* Sc-Ta-Ru compound ScTa₂Ru (space group Immm), (010) slab, slab thickness = 4.5 Å: DFT (PBEsol) work function 4.06 eV
* Ca2ZrPbO6 (space group R3), neutral Pb interstitial, 40-atom cell, from the pure elements: DFT (r2SCAN) defect formation enthalpy ΔH_f 4.29 eV
* Mn2CoAl (space group F-43m), Hf substituting for Mn (next to 4 Co and 4 Mn), 1 in 16: DFT (r2SCAN) total magnetic moment per cell 61 μB, maximum local spin moment 3.734 μB
* InSiTe₃ (space group P3̄1m), platinum-on-tellurium substitution, site fraction 1/18: DFT-LDA calculated largest energy gap near the Fermi level 0.257 eV, calculated energy gap between occupied and unoccupied states 0.257 eV
* MoVS3Se (space group P3m1), W substituting for V (next to 6 S), 1 in 6: rVV10 (remark: doubtful) total magnetic moment per cell 3.12 μB
* AgCN4H4 (space group P-1), neutral H vacancy (site 3 of 4), 40-atom cell: r²SCAN+D3(BJ) avg. 1NN radial relaxation around the defect (+ outward, − inward) 0.028 Å, largest host-atom relaxation distance 1.515 Å
* Zr7C3N4 (space group Cm), F substituting for N (site 2 of 4), 1 in 12: DFT (r2SCAN) a-axis lattice constant 5.715 Å, lattice parameter b 3.298 Å, lattice constant c 18.88 Å, average distance from the dopant site to its 6 nearest neighbors 2.513 Å, relative change in volume per atom 1.115 %
* Ni-Rh-Al compound Ni₂RhAl₄ (space group I4/mmm): BEEF-vdW DOS within ~0.4 eV of E_F 0.803 states/eV per atom
* MoOICl₃ (space group P1): r²SCAN+rVV10 atomic volume 25.1 A^3/atom
* RbKAuSb (space group Ama2), neutral K vacancy, 32-atom cell, from the pure elements: PET-OMat-S (machine-learned potential) defect formation enthalpy ΔH_f 0.87 eV
* Fe-Ni-Pt compound FeNi₂Pt₄ (space group Immm): DFT (PBEsol) atomic volume 13.3 A^3/atom
* tantalum molybdenum nitride (TaMoN) (space group P4/nmm), antimony-on-tantalum substitution, site fraction 1/8: r²SCAN+SOC DOS within ~0.4 eV of E_F 0.268 states/eV per atom
* Ga₇BAs₄Sb₄ (space group P1), neutral gallium vacancy defect (site 1 of 7), calculated in a cell of 32 atoms: optB88-vdW calculated energy gap between occupied and unoccupied states 0.000 eV
* NdGa6 (space group P4/nbm): hybrid DFT (HSE06) DOS within ~0.4 eV of E_F 0.169 states/eV per atom, degree of spin polarisation around E_F 2.52 %, maximum local spin moment 3.044 μB
* rubidium copper iodide (RbCu₂I₃) (space group Pnma), (100) slab, slab thickness = 13.9 Å: SCAN+rVV10 electron affinity 2.06 eV
* strontium orthogermanate (Sr₂GeO₄) (space group P2₁/m), (110) slab, slab thickness = 7.9 Å: AM05 ionization energy 3.43 eV
* A15 triniobium aluminide (space group Pm3̄n), iridium-on-niobium substitution, site fraction 1/24: HISS DOS within ~0.4 eV of E_F 0.733 states/eV per atom
* lanthanum rhodium germanide (LaRhGe) (space group P6₃/mmc), (112̄0) slab, slab thickness = 8.5 Å: optB88-vdW calculated band gap 0.00 eV
* rubidium silver bromide (Rb₂AgBr₃) (space group Pnma), lead-on-silver substitution, site fraction 1/8: DFT (r2SCAN) a-axis lattice constant 9.645 Å, lattice parameter b 4.719 Å, lattice constant c 18.98 Å, average distance from the dopant site to its 4 nearest neighbors 3.117 Å, relative change in volume per atom 2.168 %
* Sc-Ag-Ga compound Sc₃Ag₂Ga₄ (space group C2/m), (110) slab, slab thickness = 11.8 Å: hybrid DFT (HSE06) calculated band gap 0.00 eV
* zirconium sulfide (Zr₂S₃) (space group P3̄1c), neutral xenon interstitial defect, calculated in a cell of 40 atoms: DFT (PBEsol) DOS within ~0.4 eV of E_F 0.480 states/eV per atom
* thorium platinum germanide (ThPt₄Ge₁₂) (space group Im3̄), zinc-on-platinum substitution, site fraction 1/8: DFT (r2SCAN) a-axis lattice constant 8.632 Å, average distance from the dopant site to its 6 nearest neighbors 2.531 Å, relative change in volume per atom 0.162 %
* L10 TaIr, niobium-on-tantalum substitution, 12.5% Nb doping: hybrid DFT (HSE06) DOS within ~0.4 eV of E_F 0.461 states/eV per atom
* ruthenium monosulfide (RuS) (space group P4/nmm), 2D form, 2L: optB88-vdW work function 4.97 eV